Simulation summary

Task: estimate the r2SCAN meta-GGA result for La2Au4GeBi (space group P-3m1).
Answer: N_6p(EF) of Bi in states/(eV·Bi atom) 0.46

Task: estimate the r2SCAN meta-GGA result for Ca2AgZn4Al3 (space group P-4m2, #115).
Answer: N_3d(EF) of Ca in states/(eV·Ca atom) 0.52, N_4d(EF) of Ag in states/(eV·Ag atom) 0.070, N_3d(EF) of Zn in states/(eV·Zn atom) 0.013 and N_3p(EF) of Al in states/(eV·Al atom) 0.64